{"compound": "bixbyite indium sesquioxide", "space_group": "Ia-3, No. 206", "system": "pair made of In-site Mg and In-site Ga, charge 0, spin 1/2, on the In site with 6 O at a mean 2.18 Å and the In site with 6 O at a mean 2.19 Å, about C1 symmetry, nucleus: Mg with 6 O at 2.09 to 2.19 Å, part of the defect, 2.15 Å from the atom with the most spin", "method": "r2SCAN on HSE06 geometries", "remark": "a lower, rearranged state exists; the isotropic part lacks core polarization", "²⁵Mg isotropic hyperfine coupling constant [MHz]": 3.28, "b(²⁵Mg) = (A∥ − a)/2 [MHz]": -0.17}
{"compound": "SiH2CH3 on the Si-terminated (110) surface of Mo3Si precovered with 11.1 C/nm²", "system": "1.35 nm² cell", "method": "RPBE//rev-vdW-DF2", "remark": "the same calculation in rev-vdW-DF2 missed its lab check on clean surfaces; the surface itself rearranges; the layer rearranges into a lower form than its reference; may include a further rebuilding of the surface", "ΔEf (vs. CH4(g), SiH4(g), H2(g)) [eV]": 0.09, "shift in adsorption energy vs. the clean surface (positive if weaker) [eV]": 0.50}
{"compound": "pristine hexagonal La2O3(0001)", "system": "O atom (bonded to H and C, and to La of the surface; donating an H bond to O) of intact adsorbed iPrOH, coverage 0.83 per nm²", "method": "HSE06 ΔSCF on r2SCAN+rVV10 geometries", "remark": "its lab check passed, but had no case like this; the substrate's O line converged slowly; a little less sure, as it converged slowly", "ΔBE(O 1s) vs. the substrate peak [eV]": 3.62}
{"compound": "AlSb", "space_group": "F-43m", "system": "in tension along [100], other stresses relaxed", "method": "r²SCAN", "E_strain at tensile strain ε = 30% [meV atom⁻¹]": 494.9, "E_strain at tensile strain ε = 32.5% [meV atom⁻¹]": 563.5, "E_strain at tensile strain ε = 33.8% [meV atom⁻¹]": 597.1, "E_strain at tensile strain ε = 35% [meV atom⁻¹]": 629.3}
{"compound": "atomic P on the stepped Rh(211) surface", "system": "1.4 P atoms/nm², most stable site", "method": "rev-vdW-DF2", "vertical position of P above the clean surface's outermost atoms [angstrom]": 0.41, "P–Rh NN distance [angstrom]": 2.32, "partial charge on P from Bader analysis [e]": 0.05}
{"compound": "clean Mo(110)", "system": "C atom (bonded to H and 2 C, and to Mo of the surface; one of 2 alike) of intact adsorbed MgCp2, coverage 0.89 per nm²", "method": "r2SCAN ΔSCF on r2SCAN+rVV10 geometries", "remark": "not checked against measurements; partly dissociated, with a bond stretched by over 18%", "core-level C 1s binding-energy shift (relative to C bonded to H, 2 C and Mg in gaseous MgCp2, after adding the adsorbate-free surface's work function) [eV]": -1.27, "initial-state part of the C 1s shift (relative to C bonded to H, 2 C and Mg in gaseous MgCp2, after adding the adsorbate-free surface's work function) [eV]": 1.59, "final-state (screening) part of the C 1s shift (relative to C bonded to H, 2 C and Mg in gaseous MgCp2, after adding the adsorbate-free surface's work function) [eV]": -2.86}
{"compound": "MgZnO2 (Pmc21) with Al on 12.5% of the Mg sites (2.6×10²¹ cm⁻³)", "system": "ordered alloy, periodic array of neutral dopants, at the undoped r2SCAN lattice, no spin-orbit coupling", "method": "LAK on r2SCAN geometries", "remark": "the same calculation in HSE06 missed its lab check", "m*_opt along a (rigid-band model of the undoped host at the same electron density) [mₑ]": 0.587, "rigid-band optical effective mass of the undoped host along the b axis at the same electron density [mₑ]": 0.606, "electron optical mass parallel to c for the rigid-band host at equal carrier concentration [mₑ]": 0.596}
{"compound": "6-coordinate surface site on α-AlF3(01-12)", "system": "reaction Al(OiPr)2* + F* + iPrOH(g) → Al(OiPr)3* + HF(g) at a top Al atom (originally bonded to 6 F), 1.92 nm² cell", "method": "ωB97M-V//r2SCAN+rVV10", "remark": "not checked against measurements; a state may be metastable", "reaction energy for uptake of the ligand [eV]": 1.06}
{"compound": "elementary step SiH3Cl* → SiH3* + Cl* on the Cl-precovered (9.5 per nm²) Si-terminated NiSi2(111) surface", "system": "1.15 nm² cell", "method": "harmonic transition-state theory on RPBE//rev-vdW-DF2", "remark": "the surface itself rearranges; the layer rearranges into a higher form than its reference, and a lower one may exist; the reactant is unbound in this method, so this means little", "log₁₀ of the forward rate constant kf (s⁻¹) at 200 °C": -34.0, "log₁₀ of the forward rate constant kf (s⁻¹) at 300 °C": -26.3, "log₁₀ of the forward rate constant kf (s⁻¹) at 400 °C": -20.8}
{"compound": "amorphous InGaZnO4 with 6.9 OH/nm²", "system": "band of the antisymmetric Ga-O stretch of OH bonded to Ga and W (mixed with the skeletal bend at W bonded to four F and three O; symmetric W-O stretch of OH bonded to Ga and W; one mode per cell) at the reacting site after the step O-WF5* + H2O → O-WF4(OH)* + HF (earlier: WF6 binds at O-H and loses F as HF), 1.2 nm² cell", "method": "rev-vdW-DF2", "remark": "one small patch, and a learned potential made the glass; the product may have lower forms", "average bond length for the stretching mode [angstrom]": 1.969}
{"compound": "amorphous mixed oxide of indium, gallium and zinc in the atomic proportions 4:1:1", "system": "Zn atom (neighbours O at 1.92, 1.97, 2.02 and 2.03 Å; nearest metal In at 2.91 Å; 1.92 Å from the defect) at an O vacancy (charge +2; the missing O was bonded to 2 In and 1 Zn; nearest metals Zn at 1.9 Å, In at 1.9 Å, In at 2.3 Å, In at 3.1 Å and In at 3.2 Å)", "method": "r²SCAN", "remark": "such values missed their lab check; a learned potential made the glass", "⁶⁷Zn quadrupolar coupling constant C_Q [MHz]": -20.9, "asymmetry ηQ of the quadrupole coupling tensor": 0.43}
{"compound": "amorphous mixed oxide of indium, gallium and zinc in the atomic proportions 2:1:2", "system": "In atom (bonded to 4 O; 3.36 Å from the defect) at interstitial H (charge -1; as a hydroxyl; nearest metals Zn at 2.5 Å, In at 2.8 Å, In at 3.0 Å, In at 3.1 Å and Zn at 3.2 Å)", "method": "r²SCAN", "remark": "not checked against measurements; a learned potential made the glass; metals trap two of the electrons, and in HSE06 such forms are almost never as stable as charge +1; without the cell's charged background, about 0.2 eV higher per unit of positive charge; with the core hole its sign may differ", "initial-state In 1s core-level shift (CLS) from the mean In binding energy in the defect-free film [eV]": -0.24, "defect-induced initial-state shift in the In 1s binding energy of the same atom [eV]": 0.08}